Simulation summary

PBEsol run on rhombohedral calcium cyanamide in No. 166, uniaxial strain ε = +2.4% along [11-20] finished: hole mass (harmonic mean over directions) = 0.866 m_e
PBEsol run on trigonal MgZn2O3 in No. 156, +1.2% isotropic strain within the (0001) plane finished: hole mass (harmonic mean over directions) = 0.740 m_e, energy relative to the unstrained cell = 2.037 meV/atom, mean in-plane stress, positive in tension = 2.402 GPa
PBEsol run on monoclinic Ba2LaTaO6 in No. 12, -2% isotropic strain within the (001) plane (remark: doubtful) finished: hole mass (harmonic mean over directions) = 2.843 m_e
RPBE run on monoclinic hafnium silicate in No. 3, shear strain of +1.5% between the [001] and [010] directions (remark: doubtful) finished: hole mass (harmonic mean over directions) = 2.252 m_e